Relaxed structures from a DFT study of the etch step (*N)3Si(OH) + H2O(g) + H2O(g) → (*N)2Si(OH)2 + *NH + H2O(g) (H2O breaking the Si-N back bond, with a second H2O as the proton's relay) on amorphous Si3N4 with 4.3 NH2 and 4.3 NH per nm²

They can include metastable forms, forms that only their symmetry keeps from distorting, and reference structures, such as a clean host or a free molecule. Many lattices were held, and may come from another functional. Learned potentials proposed many of the starting structures, and made any amorphous part.

A slab (31 H, 45 N, 3 O and 31 Si atoms), relaxed in r2SCAN+rVV10 with the first 39 atoms held:
110
Lattice="10.7284 0 0 0.5929 10.8538 0 0 0 25" pbc="T T F"
H 2.188 4.547 6
H 5.754 2.33 6.18
H 10.494 4.261 6.169
H 3.997 7.335 6.398
H 6.981 8.052 6.418
H 3.483 2.948 6.589
H 6.258 10.457 6.727
H 5.228 4.859 6.786
Si 1.007 4.577 6.898
H 1.956 8.568 7.009
H 10.335 1.802 7.179
N 3.734 6.919 7.282
Si 5.192 1.868 7.478
N 3.711 2.662 7.536
N 8.811 6.255 7.483
H 2.967 10.382 7.474
N 5.474 0.144 7.553
H 8.732 0.884 7.606
H 11.187 8.916 7.608
N 0.959 6.191 7.706
Si 7.428 7.49 7.714
N 8.138 0.096 7.828
Si 4.791 5.75 7.882
Si 2.231 7.385 7.867
N 10.335 8.554 8.019
N 1.193 3.546 8.275
Si 10.277 6.88 8.401
N 3.258 10.443 8.433
Si 10.619 2.415 8.501
N 6.178 6.616 8.522
Si 6.697 0.455 8.707
N 6.376 2.136 8.839
Si 2.889 3.427 8.774
Si 9.291 9.658 8.783
Si 8.696 4.95 8.914
N 7.897 8.588 8.904
N 9.094 3.269 8.985
N 3.942 4.813 9.137
N 2.371 7.853 9.543
Si 2.254 0.792 9.622
N 0.537 1.137 9.554
Si 3.486 9.265 9.63
Si 7.489 3.031 9.838
N 9.796 5.968 9.785
N 7.278 4.746 9.899
N 3.087 2.251 9.982
N 4.98 8.625 9.994
Si 6.638 8.924 10.04
Si 6.422 6.203 10.215
N 7.104 10.535 10.343
N 9.651 10.518 10.318
Si 3.921 5.083 10.823
N 3.409 10.549 10.822
Si 10.518 0.308 10.916
Si 1.961 7.058 11.088
N 7.028 7.595 11.107
N 5.01 6.276 11.248
N 2.283 5.327 11.251
Si 10.02 5.77 11.445
N 7.755 2.472 11.461
Si 8.427 10.353 11.512
Si 3.603 2.427 11.633
N 4.584 3.779 11.627
Si 4.706 7.943 11.608
N 11.106 7.067 11.735
N 0.958 9.721 11.652
N 10.475 4.139 11.828
N 3.033 7.97 12.138
N 4.724 1.268 12.243
N 10.446 1.41 12.241
Si 9.4 2.767 12.276
Si 1.421 4.171 12.268
Si 4.361 10.711 12.286
Si 10.641 8.581 12.407
N 8.963 8.875 12.385
Si 6.423 1.776 12.544
N 2.141 2.625 12.524
H 5.074 3.98 12.497
N 8.751 6.066 12.554
Si 7.91 7.536 12.555
N 5.254 9.275 12.583
Si 2.171 9.36 12.829
N 7.366 0.394 12.897
H 8.457 5.301 13.15
N 2.959 10.814 13.364
Si 1.145 1.313 13.472
H 5.743 9.12 13.459
H 7.884 10.697 13.74
N 6.172 2.892 13.826
N 9.008 3.184 13.926
N 1.446 4.846 13.942
N 0.882 8.739 13.873
N 7.012 7.647 14.039
H 0.719 5.534 14.117
H 6.986 3.339 14.232
H 2.336 5.286 14.162
H 6.353 6.897 14.221
H 9.749 3.693 14.392
H 8.788 2.386 14.514
H 5.451 2.669 14.498
H 1.03 7.985 14.531
H 0.63 10.377 14.483
O 0.152 0.49 14.636
H 1.389 3.552 14.585
O 1.321 2.493 14.834
H 7.599 7.754 14.858
H 0.737 2.342 15.623
H 10.299 1.141 15.947
O 10.177 1.868 16.637
H 10.438 1.477 17.476

A slab (31 H, 45 N, 3 O and 31 Si atoms), relaxed in r2SCAN+rVV10 with the first 39 atoms held:
110
Lattice="10.7284 0 0 0.5929 10.8538 0 0 0 25" pbc="T T F"
H 2.188 4.547 6
H 5.754 2.33 6.18
H 10.494 4.261 6.169
H 3.997 7.335 6.398
H 6.981 8.052 6.418
H 3.483 2.948 6.589
H 6.258 10.457 6.727
H 5.228 4.859 6.786
Si 1.007 4.577 6.898
H 1.956 8.568 7.009
H 10.335 1.802 7.179
N 3.734 6.919 7.282
Si 5.192 1.868 7.478
N 3.711 2.662 7.536
N 8.811 6.255 7.483
H 2.967 10.382 7.474
N 5.474 0.144 7.553
H 8.732 0.884 7.606
H 11.187 8.916 7.608
N 0.959 6.191 7.706
Si 7.428 7.49 7.714
N 8.138 0.096 7.828
Si 4.791 5.75 7.882
Si 2.231 7.385 7.867
N 10.335 8.554 8.019
N 1.193 3.546 8.275
Si 10.277 6.88 8.401
N 3.258 10.443 8.433
Si 10.619 2.415 8.501
N 6.178 6.616 8.522
Si 6.697 0.455 8.707
N 6.376 2.136 8.839
Si 2.889 3.427 8.774
Si 9.291 9.658 8.783
Si 8.696 4.95 8.914
N 7.897 8.588 8.904
N 9.094 3.269 8.985
N 3.942 4.813 9.137
N 2.371 7.853 9.543
Si 2.247 0.792 9.629
N 0.533 1.143 9.57
Si 3.48 9.259 9.63
Si 7.48 3.037 9.832
N 9.789 5.969 9.781
N 7.275 4.746 9.885
N 3.086 2.244 9.983
N 4.98 8.63 9.986
Si 6.641 8.922 10.037
Si 6.428 6.197 10.211
N 7.099 10.536 10.343
N 9.648 10.514 10.323
Si 3.909 5.076 10.821
Si 10.493 0.341 10.933
N 3.387 10.541 10.851
Si 1.959 7.04 11.069
N 7.027 7.594 11.108
N 2.266 5.322 11.211
N 5.017 6.258 11.237
Si 10.018 5.787 11.442
N 7.715 2.51 11.464
Si 8.419 10.357 11.519
Si 4.725 7.918 11.588
Si 3.557 2.425 11.652
N 4.539 3.778 11.655
N 11.097 7.103 11.682
N 0.961 9.776 11.695
N 10.463 4.164 11.843
N 3.048 7.95 12.112
N 4.719 1.274 12.231
N 10.356 1.454 12.24
Si 4.442 10.681 12.233
Si 9.341 2.833 12.278
Si 1.411 4.209 12.306
Si 10.643 8.591 12.404
N 8.965 8.889 12.396
Si 6.408 1.8 12.548
N 2.091 2.621 12.523
H 5.023 3.982 12.527
N 8.742 6.075 12.542
Si 7.914 7.544 12.561
N 5.296 9.244 12.558
Si 2.182 9.31 12.804
N 7.329 0.399 12.883
H 8.555 5.346 13.225
H 5.807 9.08 13.423
N 3.053 10.741 13.392
Si 0.939 1.469 13.53
N 6.138 2.886 13.845
H 7.974 10.78 13.773
N 8.949 3.233 13.931
N 1.483 5.002 13.882
N 0.922 8.676 13.853
H 2.316 5.568 14.014
H 0.678 5.578 14.101
N 7.037 7.669 14.054
H 6.917 3.398 14.237
H 6.472 6.871 14.321
H 8.612 2.415 14.436
H 9.801 3.487 14.427
H 0.639 10.335 14.397
H 3.287 10.751 14.399
H 5.423 2.65 14.518
H 1.067 7.889 14.47
O 0.191 0.422 14.605
H 1.391 3.434 14.638
O 1.009 2.543 14.819
H 7.615 7.932 14.844
H 2.127 1.481 15.876
O 2.745 0.785 16.187
H 2.157 0.198 16.674

A slab (31 H, 45 N, 3 O and 31 Si atoms), relaxed in r2SCAN+rVV10 with the first 39 atoms held:
110
Lattice="10.7284 0 0 0.5929 10.8538 0 0 0 25" pbc="T T F"
H 2.188 4.547 6
H 5.754 2.33 6.18
H 10.494 4.261 6.169
H 3.997 7.335 6.398
H 6.981 8.052 6.418
H 3.483 2.948 6.589
H 6.258 10.457 6.727
H 5.228 4.859 6.786
Si 1.007 4.577 6.898
H 1.956 8.568 7.009
H 10.335 1.802 7.179
N 3.734 6.919 7.282
Si 5.192 1.868 7.478
N 3.711 2.662 7.536
N 8.811 6.255 7.483
H 2.967 10.382 7.474
N 5.474 0.144 7.553
H 8.732 0.884 7.606
H 11.187 8.916 7.608
N 0.959 6.191 7.706
Si 7.428 7.49 7.714
N 8.138 0.096 7.828
Si 4.791 5.75 7.882
Si 2.231 7.385 7.867
N 10.335 8.554 8.019
N 1.193 3.546 8.275
Si 10.277 6.88 8.401
N 3.258 10.443 8.433
Si 10.619 2.415 8.501
N 6.178 6.616 8.522
Si 6.697 0.455 8.707
N 6.376 2.136 8.839
Si 2.889 3.427 8.774
Si 9.291 9.658 8.783
Si 8.696 4.95 8.914
N 7.897 8.588 8.904
N 9.094 3.269 8.985
N 3.942 4.813 9.137
N 2.371 7.853 9.543
Si 2.24 0.778 9.647
N 0.524 1.162 9.623
Si 3.495 9.256 9.622
Si 7.463 3.039 9.813
N 9.797 5.976 9.786
N 7.275 4.738 9.867
N 4.985 8.59 9.941
N 3.045 2.255 10.01
Si 6.651 8.903 10.063
Si 6.449 6.19 10.199
N 7.1 10.534 10.332
N 9.657 10.508 10.355
Si 3.888 5.084 10.817
N 3.421 10.53 10.849
Si 10.474 0.375 10.993
N 2.224 5.343 11.14
Si 1.942 7.068 11.054
N 7.123 7.537 11.051
N 5.038 6.233 11.23
N 7.626 2.54 11.452
Si 10.01 5.85 11.455
Si 4.703 7.885 11.54
Si 8.398 10.369 11.534
Si 3.501 2.392 11.682
N 4.411 3.791 11.727
N 11.096 7.17 11.711
N 1.002 9.864 11.811
N 10.446 4.213 11.859
N 3.05 7.923 12.104
N 4.683 1.253 12.21
Si 4.522 10.589 12.218
N 10.202 1.539 12.292
Si 9.201 2.945 12.261
Si 1.403 4.273 12.274
N 8.952 8.922 12.443
N 5.503 9.18 12.363
Si 10.647 8.664 12.469
Si 6.342 1.809 12.555
N 2.023 2.639 12.587
H 4.95 3.985 12.564
N 8.763 6.111 12.574
Si 7.905 7.555 12.562
N 7.299 0.434 12.885
Si 2.255 9.278 12.892
H 8.566 5.368 13.242
H 5.756 9.008 13.338
Si 0.714 1.837 13.507
N 3.454 10.29 13.536
N 8.693 3.441 13.843
N 1.587 5.093 13.835
H 1.303 6.067 13.791
H 7.878 10.782 13.759
N 5.996 2.819 13.893
N 0.92 8.756 13.926
N 6.995 7.626 14.047
H 6.581 3.566 14.227
H 2.545 5.061 14.174
H 2.626 0.072 14.283
H 8.176 2.715 14.331
H 6.431 6.807 14.253
H 5.127 2.693 14.399
H 9.508 3.612 14.426
H 0.981 10.553 14.372
H 0.835 3.889 14.539
O 0.746 0.597 14.556
O 0.488 2.953 14.704
H 0.986 8.056 14.654
H 7.573 7.819 14.856
H 2.333 2.631 15.452
O 3.29 2.523 15.598
H 3.352 2.067 16.442

A slab (31 H, 45 N, 3 O and 31 Si atoms), relaxed in r2SCAN+rVV10 with the first 39 atoms held:
110
Lattice="10.7284 0 0 0.5929 10.8538 0 0 0 25" pbc="T T F"
H 2.188 4.547 6
H 5.754 2.33 6.18
H 10.494 4.261 6.169
H 3.997 7.335 6.398
H 6.981 8.052 6.418
H 3.483 2.948 6.589
H 6.258 10.457 6.727
H 5.228 4.859 6.786
Si 1.007 4.577 6.898
H 1.956 8.568 7.009
H 10.335 1.802 7.179
N 3.734 6.919 7.282
Si 5.192 1.868 7.478
N 3.711 2.662 7.536
N 8.811 6.255 7.483
H 2.967 10.382 7.474
N 5.474 0.144 7.553
H 8.732 0.884 7.606
H 11.187 8.916 7.608
N 0.959 6.191 7.706
Si 7.428 7.49 7.714
N 8.138 0.096 7.828
Si 4.791 5.75 7.882
Si 2.231 7.385 7.867
N 10.335 8.554 8.019
N 1.193 3.546 8.275
Si 10.277 6.88 8.401
N 3.258 10.443 8.433
Si 10.619 2.415 8.501
N 6.178 6.616 8.522
Si 6.697 0.455 8.707
N 6.376 2.136 8.839
Si 2.889 3.427 8.774
Si 9.291 9.658 8.783
Si 8.696 4.95 8.914
N 7.897 8.588 8.904
N 9.094 3.269 8.985
N 3.942 4.813 9.137
N 2.371 7.853 9.543
Si 2.259 0.793 9.617
N 0.537 1.133 9.556
Si 3.489 9.259 9.63
Si 7.497 3.032 9.837
N 9.797 5.969 9.782
N 7.273 4.742 9.886
N 3.07 2.261 10.002
N 4.983 8.631 10.01
Si 6.644 8.915 10.043
Si 6.429 6.203 10.218
N 7.101 10.532 10.343
N 9.64 10.517 10.317
Si 3.926 5.091 10.825
N 3.417 10.556 10.813
Si 10.518 0.268 10.89
Si 1.969 7.055 11.101
N 7.039 7.591 11.103
N 5.014 6.281 11.244
N 2.3 5.333 11.279
Si 10.02 5.744 11.437
N 7.795 2.47 11.457
Si 8.418 10.335 11.52
Si 3.657 2.452 11.622
N 4.639 3.79 11.598
Si 4.719 7.939 11.624
N 0.955 9.686 11.621
N 10.515 4.115 11.797
N 11.11 7.043 11.756
N 3.039 7.985 12.142
N 4.74 1.272 12.244
N 10.491 1.361 12.257
Si 9.433 2.775 12.277
Si 4.385 10.708 12.261
Si 1.43 4.248 12.382
Si 10.629 8.563 12.404
N 8.958 8.857 12.372
Si 6.462 1.774 12.54
H 5.118 4.001 12.472
N 8.703 6.005 12.495
N 2.226 2.706 12.594
Si 7.91 7.503 12.569
N 5.264 9.28 12.596
Si 2.152 9.358 12.819
N 7.38 0.387 12.895
Si 1.271 1.389 13.201
H 8.621 5.34 13.258
N 2.937 10.83 13.317
H 5.684 9.109 13.503
N 6.221 2.909 13.805
H 7.875 10.729 13.769
N 9.075 3.186 13.928
N 0.875 8.761 13.876
N 1.307 4.861 13.996
H 0.94 5.801 14.081
N 7.058 7.583 14.051
H 7.038 3.382 14.175
H 9.914 3.569 14.365
H 8.786 2.389 14.487
H 5.532 2.684 14.508
H 6.737 6.729 14.484
H 1.044 7.986 14.507
H 2.132 4.769 14.576
H 7.346 8.274 14.742
O 0.758 1.682 14.751
H 10.808 9.866 15.071
H 1.47 1.571 15.39
H 10.176 0.484 15.466
O 7.807 9.989 15.618
H 8.778 10.208 15.705
O 10.39 10.482 15.727
H 7.398 10.291 16.433

A slab (31 H, 45 N, 3 O and 31 Si atoms), relaxed in r2SCAN+rVV10 with the first 39 atoms held:
110
Lattice="10.7284 0 0 0.5929 10.8538 0 0 0 25" pbc="T T F"
H 2.188 4.547 6
H 5.754 2.33 6.18
H 10.494 4.261 6.169
H 3.997 7.335 6.398
H 6.981 8.052 6.418
H 3.483 2.948 6.589
H 6.258 10.457 6.727
H 5.228 4.859 6.786
Si 1.007 4.577 6.898
H 1.956 8.568 7.009
H 10.335 1.802 7.179
N 3.734 6.919 7.282
Si 5.192 1.868 7.478
N 3.711 2.662 7.536
N 8.811 6.255 7.483
H 2.967 10.382 7.474
N 5.474 0.144 7.553
H 8.732 0.884 7.606
H 11.187 8.916 7.608
N 0.959 6.191 7.706
Si 7.428 7.49 7.714
N 8.138 0.096 7.828
Si 4.791 5.75 7.882
Si 2.231 7.385 7.867
N 10.335 8.554 8.019
N 1.193 3.546 8.275
Si 10.277 6.88 8.401
N 3.258 10.443 8.433
Si 10.619 2.415 8.501
N 6.178 6.616 8.522
Si 6.697 0.455 8.707
N 6.376 2.136 8.839
Si 2.889 3.427 8.774
Si 9.291 9.658 8.783
Si 8.696 4.95 8.914
N 7.897 8.588 8.904
N 9.094 3.269 8.985
N 3.942 4.813 9.137
N 2.371 7.853 9.543
Si 2.26 0.793 9.616
N 0.538 1.133 9.557
Si 3.488 9.259 9.631
Si 7.496 3.032 9.835
N 9.798 5.968 9.784
N 7.272 4.742 9.885
N 3.074 2.259 9.998
N 4.982 8.633 10.01
Si 6.643 8.915 10.043
Si 6.428 6.203 10.218
N 7.101 10.532 10.343
N 9.64 10.516 10.317
Si 3.923 5.094 10.825
N 3.415 10.557 10.815
Si 10.518 0.266 10.888
Si 1.967 7.056 11.101
N 7.039 7.591 11.103
N 5.012 6.283 11.243
N 2.293 5.337 11.267
Si 10.021 5.74 11.44
N 7.796 2.47 11.455
Si 8.418 10.333 11.519
Si 3.658 2.453 11.62
N 4.636 3.793 11.6
Si 4.716 7.939 11.624
N 0.952 9.685 11.622
N 10.519 4.112 11.8
N 11.11 7.039 11.764
N 3.037 7.989 12.136
N 4.739 1.273 12.244
N 10.489 1.358 12.257
Si 9.436 2.774 12.267
Si 4.384 10.708 12.261
Si 1.446 4.259 12.384
Si 10.629 8.561 12.408
N 8.958 8.856 12.374
Si 6.462 1.774 12.54
H 5.1 4.008 12.482
N 8.702 6.003 12.494
N 2.22 2.704 12.579
Si 7.91 7.502 12.569
N 5.261 9.281 12.597
Si 2.152 9.356 12.817
N 7.38 0.386 12.894
Si 1.274 1.391 13.189
H 8.608 5.333 13.251
N 2.933 10.83 13.319
H 5.698 9.112 13.497
N 6.221 2.901 13.809
H 7.871 10.726 13.766
N 9.066 3.169 13.923
N 0.877 8.761 13.879
N 1.48 4.924 13.971
N 7.065 7.589 14.053
H 7.027 3.39 14.178
H 0.938 5.743 14.2
H 9.893 3.54 14.382
H 8.757 2.368 14.469
H 5.522 2.688 14.505
H 6.694 6.753 14.478
H 1.06 7.975 14.492
H 7.353 8.278 14.746
O 0.802 1.714 14.755
H 1.589 4.304 14.758
H 10.819 9.879 15.054
H 10.15 0.51 15.415
H 1.472 1.4 15.373
O 7.81 9.991 15.622
H 8.781 10.212 15.698
O 10.395 10.504 15.701
H 7.411 10.288 16.443

A slab (31 H, 45 N, 3 O and 31 Si atoms), relaxed in r2SCAN+rVV10 with the first 39 atoms held:
110
Lattice="10.7284 0 0 0.5929 10.8538 0 0 0 25" pbc="T T F"
H 2.188 4.547 6
H 5.754 2.33 6.18
H 10.494 4.261 6.169
H 3.997 7.335 6.398
H 6.981 8.052 6.418
H 3.483 2.948 6.589
H 6.258 10.457 6.727
H 5.228 4.859 6.786
Si 1.007 4.577 6.898
H 1.956 8.568 7.009
H 10.335 1.802 7.179
N 3.734 6.919 7.282
Si 5.192 1.868 7.478
N 3.711 2.662 7.536
N 8.811 6.255 7.483
H 2.967 10.382 7.474
N 5.474 0.144 7.553
H 8.732 0.884 7.606
H 11.187 8.916 7.608
N 0.959 6.191 7.706
Si 7.428 7.49 7.714
N 8.138 0.096 7.828
Si 4.791 5.75 7.882
Si 2.231 7.385 7.867
N 10.335 8.554 8.019
N 1.193 3.546 8.275
Si 10.277 6.88 8.401
N 3.258 10.443 8.433
Si 10.619 2.415 8.501
N 6.178 6.616 8.522
Si 6.697 0.455 8.707
N 6.376 2.136 8.839
Si 2.889 3.427 8.774
Si 9.291 9.658 8.783
Si 8.696 4.95 8.914
N 7.897 8.588 8.904
N 9.094 3.269 8.985
N 3.942 4.813 9.137
N 2.371 7.853 9.543
Si 2.257 0.793 9.615
N 0.537 1.132 9.556
Si 3.485 9.259 9.63
Si 7.499 3.028 9.841
N 9.797 5.969 9.783
N 7.274 4.74 9.891
N 3.067 2.261 10.001
N 4.981 8.63 10
Si 6.64 8.917 10.04
Si 6.426 6.199 10.216
N 7.1 10.532 10.345
N 9.642 10.515 10.316
Si 3.922 5.095 10.825
N 3.42 10.56 10.813
Si 10.523 0.261 10.891
Si 1.965 7.061 11.101
N 7.032 7.591 11.102
N 5.014 6.283 11.245
N 2.297 5.338 11.273
Si 10.034 5.742 11.438
N 7.801 2.458 11.458
Si 8.422 10.336 11.514
Si 3.662 2.449 11.614
N 4.634 3.792 11.598
Si 4.708 7.942 11.615
N 0.966 9.677 11.605
N 10.53 4.111 11.79
N 11.11 7.047 11.758
N 3.039 7.988 12.138
N 4.743 1.275 12.252
N 10.491 1.353 12.257
Si 9.443 2.776 12.279
Si 4.391 10.706 12.252
Si 1.441 4.258 12.391
Si 10.637 8.571 12.421
N 8.961 8.858 12.372
H 5.132 3.997 12.464
N 8.723 6.014 12.501
Si 7.921 7.504 12.546
Si 6.465 1.785 12.563
N 2.238 2.704 12.604
N 5.257 9.277 12.592
Si 2.144 9.353 12.828
N 7.385 0.385 12.899
Si 1.247 1.397 13.226
H 8.595 5.327 13.237
N 2.941 10.827 13.321
H 5.762 9.12 13.46
H 7.907 10.7 13.75
N 6.241 2.919 13.811
N 9.082 3.22 13.917
N 0.866 8.802 13.867
N 1.352 4.891 13.995
N 7.041 7.63 14.033
H 7.049 3.428 14.15
H 1.117 5.873 14.071
H 9.921 3.622 14.335
H 6.457 6.846 14.301
H 3.277 2.814 14.384
H 8.818 2.436 14.506
H 5.487 2.834 14.482
H 2.095 4.661 14.644
H 0.956 8.153 14.635
O 0.78 1.746 14.753
H 7.593 7.915 14.832
H 3.671 10.823 15.006
H 1.473 2.184 15.272
O 3.481 2.855 15.337
H 3.643 1.919 15.592
O 3.654 0.14 15.794
H 3.73 10.71 16.554

A slab (31 H, 45 N, 3 O and 31 Si atoms), relaxed in r2SCAN+rVV10 with the first 39 atoms held:
110
Lattice="10.7284 0 0 0.5929 10.8538 0 0 0 25" pbc="T T F"
H 2.188 4.547 6
H 5.754 2.33 6.18
H 10.494 4.261 6.169
H 3.997 7.335 6.398
H 6.981 8.052 6.418
H 3.483 2.948 6.589
H 6.258 10.457 6.727
H 5.228 4.859 6.786
Si 1.007 4.577 6.898
H 1.956 8.568 7.009
H 10.335 1.802 7.179
N 3.734 6.919 7.282
Si 5.192 1.868 7.478
N 3.711 2.662 7.536
N 8.811 6.255 7.483
H 2.967 10.382 7.474
N 5.474 0.144 7.553
H 8.732 0.884 7.606
H 11.187 8.916 7.608
N 0.959 6.191 7.706
Si 7.428 7.49 7.714
N 8.138 0.096 7.828
Si 4.791 5.75 7.882
Si 2.231 7.385 7.867
N 10.335 8.554 8.019
N 1.193 3.546 8.275
Si 10.277 6.88 8.401
N 3.258 10.443 8.433
Si 10.619 2.415 8.501
N 6.178 6.616 8.522
Si 6.697 0.455 8.707
N 6.376 2.136 8.839
Si 2.889 3.427 8.774
Si 9.291 9.658 8.783
Si 8.696 4.95 8.914
N 7.897 8.588 8.904
N 9.094 3.269 8.985
N 3.942 4.813 9.137
N 2.371 7.853 9.543
Si 2.265 0.796 9.617
N 0.541 1.132 9.552
Si 3.485 9.261 9.629
Si 7.498 3.03 9.842
N 9.798 5.967 9.782
N 7.274 4.742 9.894
N 3.077 2.264 10.002
N 4.979 8.625 9.997
Si 6.637 8.919 10.038
Si 6.422 6.2 10.215
N 7.1 10.532 10.343
N 9.642 10.517 10.313
Si 3.916 5.095 10.824
N 3.43 10.56 10.809
Si 10.525 0.262 10.885
Si 1.964 7.064 11.104
N 7.032 7.591 11.098
N 5.01 6.283 11.248
N 2.294 5.339 11.279
Si 10.035 5.747 11.436
N 7.797 2.468 11.467
Si 8.421 10.34 11.511
Si 3.651 2.451 11.63
N 4.633 3.795 11.607
Si 4.7 7.946 11.614
N 0.965 9.679 11.606
N 10.517 4.114 11.794
N 11.107 7.052 11.753
N 3.034 7.992 12.143
N 10.487 1.358 12.244
N 4.741 1.274 12.251
Si 9.446 2.77 12.268
Si 4.381 10.709 12.266
Si 1.433 4.249 12.392
Si 10.636 8.574 12.419
N 8.958 8.863 12.372
H 5.053 4.043 12.497
N 8.732 6.031 12.508
Si 7.917 7.514 12.539
Si 6.451 1.783 12.562
N 2.216 2.698 12.587
N 5.261 9.278 12.587
Si 2.14 9.363 12.839
N 7.385 0.391 12.894
Si 1.274 1.374 13.208
H 8.553 5.315 13.2
N 2.939 10.831 13.314
H 5.766 9.124 13.454
H 7.904 10.701 13.742
N 6.259 2.853 13.872
N 9.139 3.214 13.92
N 0.857 8.803 13.868
H 6.926 3.59 14.038
N 1.322 4.877 14
H 1.061 5.857 14.041
N 7.033 7.629 14.031
H 6.387 6.878 14.25
H 9.8 3.857 14.346
H 5.39 2.991 14.374
H 8.584 2.678 14.572
H 2.168 4.738 14.553
H 0.958 8.153 14.635
O 0.789 1.632 14.765
H 10.68 2.122 14.783
H 7.612 7.809 14.842
O 3.963 4.126 15.471
H 1.974 1.856 15.993
H 3.514 3.395 15.962
H 4.317 4.701 16.156
O 2.682 2.065 16.646
H 2.225 2.163 17.486

A slab (29 H, 45 N, 2 O and 31 Si atoms), relaxed in r2SCAN+rVV10 with the first 39 atoms held:
107
Lattice="10.7284 0 0 0.5929 10.8538 0 0 0 25" pbc="T T F"
H 2.188 4.547 6
H 5.754 2.33 6.18
H 10.494 4.261 6.169
H 3.997 7.335 6.398
H 6.981 8.052 6.418
H 3.483 2.948 6.589
H 6.258 10.457 6.727
H 5.228 4.859 6.786
Si 1.007 4.577 6.898
H 1.956 8.568 7.009
H 10.335 1.802 7.179
N 3.734 6.919 7.282
Si 5.192 1.868 7.478
N 3.711 2.662 7.536
N 8.811 6.255 7.483
H 2.967 10.382 7.474
N 5.474 0.144 7.553
H 8.732 0.884 7.606
H 11.187 8.916 7.608
N 0.959 6.191 7.706
Si 7.428 7.49 7.714
N 8.138 0.096 7.828
Si 4.791 5.75 7.882
Si 2.231 7.385 7.867
N 10.335 8.554 8.019
N 1.193 3.546 8.275
Si 10.277 6.88 8.401
N 3.258 10.443 8.433
Si 10.619 2.415 8.501
N 6.178 6.616 8.522
Si 6.697 0.455 8.707
N 6.376 2.136 8.839
Si 2.889 3.427 8.774
Si 9.291 9.658 8.783
Si 8.696 4.95 8.914
N 7.897 8.588 8.904
N 9.094 3.269 8.985
N 3.942 4.813 9.137
N 2.371 7.853 9.543
Si 2.254 0.783 9.636
N 0.537 1.141 9.562
Si 3.502 9.253 9.622
Si 7.463 3.051 9.828
N 9.809 5.976 9.79
N 7.273 4.753 9.867
N 3.05 2.265 10.006
N 5.001 8.62 9.984
Si 6.664 8.912 10.054
Si 6.443 6.206 10.208
N 9.661 10.434 10.303
N 7.117 10.534 10.346
Si 3.927 5.089 10.833
N 3.447 10.545 10.829
Si 10.485 0.303 10.874
Si 1.993 7.065 11.133
N 7.106 7.564 11.079
N 5.031 6.279 11.243
N 2.311 5.325 11.348
Si 10.076 5.791 11.447
N 7.684 2.573 11.468
Si 8.442 10.341 11.521
Si 3.678 2.435 11.6
N 4.656 3.782 11.579
Si 4.718 7.931 11.591
N 1 9.823 11.716
N 10.528 4.141 11.799
N 0.408 7.121 11.774
N 10.142 1.415 12.108
N 3.066 8.02 12.147
N 4.794 1.266 12.174
Si 9.319 2.892 12.241
Si 4.529 10.656 12.203
Si 1.431 4.162 12.431
N 8.992 8.887 12.435
Si 6.453 1.812 12.549
H 5.103 3.995 12.468
N 8.779 6.042 12.53
Si 7.952 7.517 12.549
Si 10.689 8.645 12.47
N 5.425 9.23 12.492
N 2.29 2.632 12.653
N 7.384 0.419 12.881
Si 2.24 9.44 12.855
H 10.354 1.066 13.034
H 8.646 5.351 13.262
H 5.765 9.052 13.436
N 3.275 10.708 13.442
H 7.911 10.738 13.735
Si 2.216 1.453 13.936
N 6.155 2.847 13.875
N 9.035 3.272 13.913
N 0.953 8.883 13.923
N 7.042 7.589 14.036
N 1.29 4.716 14.062
H 0.861 5.622 14.203
H 6.449 6.787 14.22
H 6.872 3.429 14.279
H 9.912 3.564 14.346
H 8.655 2.513 14.468
H 5.338 2.693 14.452
H 1.099 8.159 14.617
O 0.762 1.282 14.693
H 2.109 4.624 14.65
H 0.507 0.351 14.796
H 7.621 7.747 14.852
O 3.299 2.037 15.045
H 3.366 1.495 15.837
